First-principles data

At the HSE06 level, AcBiK2S4 (P2/m) shows an average of the 6 shortest interatomic distances from the S site of 3.092 Å.